Computed values

We ran r2SCAN on Pb2HgWO6 in P-1 and found that its energy of formation is -1.58 eV/atom.